Computed values

Formula & System & Theory & In-F WBO (bond being formed) \\
\hline
first transition state for In–O bond cleavage in In(OH)2(H2O)-OIn(OH)2(H2O) (In2O3 cluster model) by HF in water & 3 further explicit waters, etchant at 1 mol/L, a path on which the metal first binds the new group; at this point: In-F forms & ωB97M-V/SMD//B3LYP-D4 & 0.16 \\